Q: What does DFT (PBEsol) give for a (111)-oriented MnCo$_3$ surface (#221) (5.9 Å thick) (remark: doubtful)?
A: The mean nearest-neighbor separation is 2.371 Å, the slab thickness between the outermost nuclei is 3.875 Å and the minimum nearest-neighbour distance is 2.361 Å.

Q: What does DFT (PBE) give for a (100)-oriented InGa$_4$As$_5$ surface (#44) (4.1 Å thick)?
A: The mean nearest-neighbor separation is 2.454 Å, the slab thickness between the outermost nuclei is 2.795 Å and the minimum nearest-neighbour distance is 2.429 Å.